DFT results

| Compound | Space group | Case | Functional | Remark | Largest atomic spin magnetic moment [μ_B] |
|---|---|---|---|---|---|
| RbMgCrF6 | P312 | (11-20) surface, 10.5 Å film | DFT-HSE06 | - | 2.583 |
| rhombohedral NiGeO₃ | R-3, rhombohedral | (11-20) slab, 4.9 Å film | HSE03 | - | 1.720 |
| BaPbFeNbO6 | F-43m | - | DFT (LDA) | - | 3.714 |
| InCrBF6 | P1 | - | optB86b-vdW+U | - | 3.806 |
| BaY2NiO5 | Immm | (100) surface, 5.6 Å film | DFT-PBEsol | not the ground state; doubtful: two programs disagree under PBEsol | 1.510 |
| Mo4ReS9Te | Cm | - | HSE06+D3(BJ) | - | 0.546 |
| monoclinic Ca₃Co₄Ga₂ | C2/m, monoclinic | (001) slab, 7.7 Å film | DFT-HSE06 | - | 1.883 |
| scheelite ErCrO₄ | - | - | DFT-HSE06 | - | 2.987 |
| monoclinic V₂CdCl₆ | C2/m, monoclinic | - | r2SCAN+rVV10 | not the ground state | 2.619 |
| Cs4IrO4 | C2/m | - | DFT-r2SCAN | - | 1.357 |
| rhombohedral NaAl₁₁N₁₂ | R3, rhombohedral | far pair | optB88-vdW | doubtful: a missing or small moment may come from starting with too little spin, or none | 0.000 |
| tetragonal Rb₂NaMnF₆ | I4/mmm, tetragonal | (100) slab, 8.8 Å film | DFT-r2SCAN | - | 3.433 |